DFT results

Sc2HfGe7Te12 [C2/m] was studied in r2SCAN+rVV10, where its formation energy equals -0.45 eV per atom.

SnV2O7 [Pa-3] was studied in r2SCAN+U+rVV10, where its formation energy equals -2.15 eV per atom.